When a (001)-oriented surface of cubic Ti₃Cu₂O (space group P4₁32) (t_film = 8.3 Å) is calculated with HSE, the calculated band gap is 0.0 eV. We ran HSE on the (100) surface of LaSeCl (space group Pnma) (11.3 Å film) and found that its E_surf is 0.7 J m⁻². When substitutional zinc on the gallium site (Zn_Ga) in tetragonal GaNbO₄ (space group I4̄) (1 of 4 replaced) is calculated with GGA-PBEsol, the calculated largest energy gap near the Fermi level is 5.041 eV and the calculated energy of the lowest unoccupied state relative to the highest occupied state is 0.000 eV. When a (100)-oriented surface of tetragonal Fe₂TlSe₂ (space group I4/mmm) (t_film = 5.4 Å) is calculated with HSE, the net spin moment is 1.4 Bohr magnetons per atom.